Computed values

orthorhombic IrSbTe(100) (Pca2_1), slab thickness = 6.4 Å
functional: HSE06@PBE
electron affinity χ: 4.36 eV